Simulation summary

PBE gives the zinc blende cadmium oxide (110) surface (film thickness 9.1 Å) an avg. NN distance r_NN of 2.162 Å, a slab thickness between the outermost nuclei of 7.256 Å and a shortest interatomic contact of 2.091 Å.

PBEsol gives the ScInO3 (11-20) surface in R3c (film thickness 5.4 Å) an avg. NN distance r_NN of 2.027 Å, a slab thickness between the outermost nuclei of 4.547 Å and a shortest interatomic contact of 1.905 Å.

PBEsol gives the MgMnGe (001) surface in P4/nmm (film thickness 19.3 Å) an avg. NN distance r_NN of 2.556 Å, a slab thickness between the outermost nuclei of 17.00 Å and a shortest interatomic contact of 2.445 Å.

PBEsol gives the Ru2ZnSi (110) surface in P4/mmm (film thickness 8.2 Å) an avg. NN distance r_NN of 2.492 Å, a slab thickness between the outermost nuclei of 6.349 Å and a shortest interatomic contact of 2.443 Å.

PBEsol gives the BiSb3Te6 (010) surface in Cm (film thickness 6.4 Å) an avg. NN distance r_NN of 2.847 Å, a slab thickness between the outermost nuclei of 4.471 Å and a shortest interatomic contact of 2.772 Å.

PBE predicts that the hexagonal iron germanide (10-10) surface in P6/mmm (film thickness 11.5 Å) has an avg. NN distance r_NN of 2.442 Å, a slab thickness between the outermost nuclei of 9.922 Å and a shortest interatomic contact of 2.412 Å.

PBEsol gives the ferroelectric lithium niobate (11-20) surface (film thickness 7.7 Å) an avg. NN distance r_NN of 1.883 Å, a slab thickness between the outermost nuclei of 7.951 Å and a shortest interatomic contact of 1.759 Å.

PBEsol predicts that the (100) surface of NaAlSi in P4/nmm (16.4 Å film) has an avg. NN distance r_NN of 2.710 Å, a slab thickness between the outermost nuclei of 14.42 Å and a shortest interatomic contact of 2.442 Å.

PBEsol predicts that the (010) surface of yttrium tantalate (YTaO4) in P2_1/c (film thickness 9.9 Å) has an avg. NN distance r_NN of 1.954 Å, a slab thickness between the outermost nuclei of 9.510 Å and a shortest interatomic contact of 1.851 Å.

PBEsol predicts that the (0001) surface of hcp Cd in P63/mmc (13.2 Å film) has an avg. NN distance r_NN of 2.992 Å, a slab thickness between the outermost nuclei of 10.62 Å and a shortest interatomic contact of 2.992 Å.

PBE predicts that the GeSi2C2Sn (11-20) surface in P3m1 (film thickness 3.5 Å) has an avg. NN distance r_NN of 1.932 Å, a slab thickness between the outermost nuclei of 3.182 Å and a shortest interatomic contact of 1.777 Å.

PBE predicts that the TlIn (10-10) surface in R-3m (film thickness 7.0 Å) has an avg. NN distance r_NN of 3.343 Å, a slab thickness between the outermost nuclei of 5.937 Å and a shortest interatomic contact of 3.311 Å.

PBE+D3(BJ) gives a freestanding sheet of Bi4S3Te3 in C2/m (2 monolayers) an avg. NN distance r_NN of 2.870 Å, a thickness excluding van der Waals radii of 17.11 Å and an average interlayer distance d of 9.757 Å.

PBE predicts that the Nb5Sb4 (001) surface in I4/m (film thickness 5.4 Å) has an avg. NN distance r_NN of 2.760 Å, a slab thickness between the outermost nuclei of 4.237 Å and a shortest interatomic contact of 2.634 Å.

PBE+D3(BJ) gives a freestanding sheet of NbSn2Se6 in C2/m (2 monolayers) an avg. NN distance r_NN of 2.635 Å, a thickness excluding van der Waals radii of 9.566 Å and an average interlayer distance d of 5.991 Å.

PBEsol gives the LaCu2 (10-11) surface in P6/mmm (film thickness 10.5 Å) an avg. NN distance r_NN of 2.608 Å, a slab thickness between the outermost nuclei of 7.988 Å and a shortest interatomic contact of 2.424 Å.

PBEsol predicts that a film, in (111) orientation, of LaAc3 (t ≈ 9 Å, outermost Ac atoms replaced with Y) has an avg. NN distance r_NN of 3.546 Å, a thickness excluding van der Waals radii of 5.779 Å and a first-neighbor distance from a substitutional site to the film's host atoms of 3.507 Å.

PBEsol predicts that the (001) surface of tetragonal WSi2 in I4/mmm (7.8 Å film) has an avg. NN distance r_NN of 2.547 Å, a slab thickness between the outermost nuclei of 6.357 Å and a shortest interatomic contact of 2.543 Å.

PBEsol predicts that the (100) surface of Cu2NiSn in Pmn21 (8.5 Å film) has an avg. NN distance r_NN of 2.551 Å, a slab thickness between the outermost nuclei of 6.823 Å and a shortest interatomic contact of 2.511 Å.

PBEsol gives the (11-20) surface of MgHgZn2S4 in P3m1 (3.9 Å film) an avg. NN distance r_NN of 2.303 Å, a slab thickness between the outermost nuclei of 2.542 Å and a shortest interatomic contact of 2.242 Å.

PBE+D3(BJ) predicts that a freestanding sheet of BiSbSTe2 in R3m (2 monolayers) has an avg. NN distance r_NN of 2.963 Å, a thickness excluding van der Waals radii of 16.70 Å and an average interlayer distance d of 9.760 Å.

PBEsol predicts that the β-NaFeO2-type zinc germanium nitride (100) surface (film thickness 13.6 Å) has an avg. NN distance r_NN of 1.861 Å, a slab thickness between the outermost nuclei of 12.07 Å and a shortest interatomic contact of 1.755 Å.

PBE gives a freestanding sheet of Mo3Se5S an avg. NN distance r_NN of 2.484 Å, a thickness excluding van der Waals radii of 3.393 Å, a length of lattice vector a of 5.709 Å, an average distance from S to its 3 nearest neighbors of 2.409 Å and an average distance from Se to its 3 nearest neighbors of 2.544 Å.

PBEsol gives the cubic aluminum arsenide (110) surface (film thickness 10.0 Å) an avg. NN distance r_NN of 2.445 Å, a slab thickness between the outermost nuclei of 8.486 Å and a shortest interatomic contact of 2.425 Å.